{"compound": "diamond cubic Si", "space_group": "Fd-3m", "system": "(111) facet, H-capped slab of thickness 9.4 Å", "method": "PET-OMAD-S (machine-learned potential)", "surface energy relative to the bulk and H2 molecules [J/m²]": 0.116}
{"compound": "hexagonal-diamond Ge", "system": "(0001) facet, H-capped slab of thickness 6.6 Å", "method": "r²SCAN", "surface energy relative to the bulk and H2 molecules [J/m²]": 0.273}
{"compound": "zinc-blende Si0.5Ge0.5", "system": "(110) facet, H-capped slab of thickness 21.8 Å", "method": "PBEsol", "remark": "doubtful: it includes the strain energy of another functional's geometry", "surface energy relative to the bulk and H2 molecules [J/m²]": 0.313}